hexagonal Al3Ni2IrY3 [P-62m, No. 189], (10-10) facet, slab thickness = 6.0 Å | BLYP | computed energy gap: 0.00 eV
rhombohedral ordered In0.75Ga0.25P0.5Sb0.5 [R3m, No. 160], (11-20) facet, slab thickness = 4.3 Å | LDA | computed minimum vertical band gap: 1.553 eV
hexagonal MoMnP2 [P63/mmc, No. 194], V_P^× defect, 32-atom cell, chemical potentials of the pure elements | r²SCAN (remark: doubtful) | defect formation enthalpy ΔH_f: 2.85 eV
tetragonal GaCuBr4 [I-4, No. 82], Te_Br defect, substitution level 1/20 | LDA (remark: doubtful: it includes the strain energy of another functional's geometry) | energy of substitution: 1.99 eV
rhombohedral Ga5Ba6N [R-3c, No. 167] | r²SCAN | enthalpy of formation: -0.58 eV atom⁻¹
orthorhombic Ru5Y6Mg [Immm, No. 71], (001) facet, slab thickness = 21.6 Å | r²SCAN | N(E) within ~0.2 eV of E_F: 0.704 states/eV per atom
orthorhombic AlIn3Sc2N6 [Pmm2, No. 25], C_N defect (site 4 of 6), substitution level 1/12 | r²SCAN | energy of substitution: 3.71 eV
SrIrZnSn [R3m] | MACE-MPA-0 (machine-learned potential) | volume per atom: 24.8 A^3/atom